Computed values

Compound & Space group & Case & Method & Remark & Result \\
\hline
Ca4SeSF4 & C2/m & - & HSE06 & doubtful: it includes the strain energy of another functional's geometry & energy of mixing ΔE_mix (reference states: Ca2SF2 and Ca2SeF2, both in space group P-3m1) 4.268 meV/atom \\
Ca3SbBrCl2 & P4/mmm & - & WC & - & average electron effective mass 0.37 m_e \\
NiGa2S4 (nickel thiogallate) & C2/m & -4.5% strain along the [010] axis, no transverse cell relaxation & r²SCAN+rVV10 & - & highest Gamma-point phonon wavenumber of the calculated cell 461.9 cm-1; largest local magnetic moment (spin contribution) 1.382 Bohr magnetons; energy relative to the unstrained structure 18.00 meV/atom; σ (uniaxial, tension positive) -6.874 GPa \\
CsAuZnSe2 (cesium gold zinc selenide) & Cmme & - & BEEF-vdW & - & average volume per atom 31.4 Å³/atom \\